Simulation summary

amorphous SiO2 film surface with an areal OH density of 4.1/nm², reaction O-H* + AlMe3 → O-AlMe2* + CH4 (AlMe3 = trimethylaluminium) at a full inhibitor layer of bis(dimethylamino)dimethylsilane (bound by SiMe2(NMe2)2 + H* → SiC4H12N* + C2H7N; 2.1 per nm²), less one molecule per cell,, 1.45 nm² slab cell, gas phase at 10 Pa by transition-state theory on r2SCAN+rVV10 (remark: not checked against measurements; one patch of a glass that a learned potential made; the reference layer relaxed to a lower form; the slab has a lower form; with estimated vibrations) → log10 of the rate constant of desorption of the gaseous product in s⁻¹ (250 °C) 12.2, log10 of the reaction probability per collision (250 °C) -1.1